{"compound": "silicon dangling bond with three silicon neighbors after hydrogen addition, close to the interface of HfSiO4 with Si(001)", "system": "depth 0.6 Å in the Si, lower (001) face against HfSiO4, interface 2", "method": "DFT-r2SCAN", "remark": "one site in one model; a lower structure may be missing; the same calculation in HSE06 missed its lab check", "energy required to remove the H atom to a free neutral atom at fixed defect charge 0 [eV]": 3.47, "dissociation energy to release a free H atom with the Fermi level at the VBM of Si (positive if bound) [eV]": 3.47, "H binding energy with respect to the isolated atom, Fermi energy at the centre of the Si band gap (positive if binding is favourable) [eV]": 3.47, "E_bind (isolated H atom reference, EF = E_CBM(Si), > 0 if bound) [eV]": 3.31}
{"compound": "nitrogen on the oxygen site with added hydrogen near the interface of a-Al2O3 on a-InGaZnO4", "system": "in the amorphous InGaZnO4, 0.2 Å away from interface 1", "method": "DFT-HSE06", "remark": "one site in one model; not checked against measurements", "energy required to remove the H atom to a free neutral atom at fixed defect charge 0 [eV]": 4.43, "energy released on binding a free H atom, with the Fermi level at the conduction-band minimum of amorphous InGaZnO4 [eV]": 4.01}